DFT results

HSE06 with spin–orbit coupling predicts that electron transport in CuBe2GaTe4 [I-42m, #121] has a thermopower S with 1e+18 carriers/cm³ at 600 K of -449 μV K⁻¹, a thermopower S with 1e+19 carriers/cm³ at 600 K of -256 μV K⁻¹ and a thermopower S with 1e+20 carriers/cm³ at 600 K of -102 μV K⁻¹.
r²SCAN predicts that LiTiO(AsO4) [Pnma, #62] has an E_hull of 0.0 meV atom⁻¹, an atomisation energy per atom of 5.26 eV per atom and a density of 3.78 g/cm^3.
r²SCAN with spin–orbit coupling gives holes in CaP7 [P21/c, #14] (remark: The undoped crystal's own electrons and holes change the coefficient by 10 μV/K or more up to 10¹⁸ per cm³ at 900 K, and the second set's often at heavier doping and lower temperature too. Those values hang on the gap, and on giving electrons and holes the same relaxation time. r2SCAN usually makes a gap too narrow. HSE06 gives these bands a gap of 1.62 eV) a thermopower S with 1e+18 carriers/cm³ at 900 K of 656 μV K⁻¹, a thermopower S with 1e+19 carriers/cm³ at 900 K of 509 μV K⁻¹, a thermopower S with 1e+20 carriers/cm³ at 900 K of 313 μV K⁻¹ and a thermopower S with 1e+21 carriers/cm³ at 900 K of 124 μV K⁻¹.
r²SCAN gives TiRuRhGa [F-43m, #216] a single-axis rms displacement u_rms (Ti, 0 K) of 0.039 Å, a single-axis rms displacement u_rms (Ru, 0 K) of 0.031 Å, a single-axis rms displacement u_rms (Rh, 0 K) of 0.032 Å and a single-axis rms displacement u_rms (Ga, 0 K) of 0.037 Å.
r²SCAN with spin–orbit coupling gives ordered ZnTe0.75Se0.25 [P-43m, #215] a ratio of electrical conductivity to relaxation time at 900 K without doping of 0.0010 ×10¹⁸ per Ω m s.
r²SCAN predicts that Ag2MgGeS4 [I-4, #82] has a single-axis rms displacement u_rms (Ag, 0 K) of 0.056 Å, a single-axis rms displacement u_rms (Mg, 0 K) of 0.061 Å, a single-axis rms displacement u_rms (Ge, 0 K) of 0.042 Å and a single-axis rms displacement u_rms (S, 0 K) of 0.055 Å.
r²SCAN predicts that SrLaMgNbO6 [I-4, #82] (remark: has imaginary modes) has an ion-clamped dielectric constant of 4.40, a RI of 2.10, a refractive index anisotropy (Δn) of 0.043, a normal-incidence reflectance below the band gap of 0.125, an electronic polarizability of 16.0 Å³ per formula unit and a largest ω_LO among the polar modes of 737 cm-1.
r²SCAN predicts that K3NaMo2O8 [C2/c, #15] has a K rms displacement from equilibrium along a, ⟨u_a²⟩^(1/2), at 298 K of 0.177 Å, a √⟨u_b²⟩ of K at 298 K of 0.156 Å, an rms thermal displacement of K atoms parallel to c at 298 K of 0.136 Å, a Na rms displacement from equilibrium along a, ⟨u_a²⟩^(1/2), at 298 K of 0.121 Å, a √⟨u_b²⟩ of Na at 298 K of 0.126 Å and an rms thermal displacement of Na atoms parallel to c at 298 K of 0.129 Å.